Computed values

| compound | case | theory | remark | result |
|---|---|---|---|---|
| HF2⁻(aq) with NH4⁺(aq) cleaving the Si-Si bond of SiHF-Si on an edge of a ten-atom silicon cluster capped with H modelling a (100) surface | with 3 extra water molecules treated explicitly, 1 mol L⁻¹ preassembled etchant, via an associative pathway | LC-ωPBE-D3(BJ)/SMD//B3LYP-D4 | this method missed its lab check; no saddle was found, so a constrained structure stands in for it | G(TS2) − G(separated reactants) for the Si–Si bond-breaking step at 25 °C 79.3 kJ/mol |
| the aqueous oxidation of the Si-Si bond of SiH(SiH3)F-SiH3 (a cluster model of silicon) by H2O2 with F⁻ | 3 further explicit waters, etchant at 1 mol/L, its parts already together, multistep oxidation | r²SCAN-D4/SMD//B3LYP-D4 | this method missed its lab check; the change with temperature is unreliable | decadic logarithm of the Eyring–Polanyi rate per bond in s⁻¹ at 80 °C with the pre-formed etchant complex at 1 mol dm⁻³ 6.2 |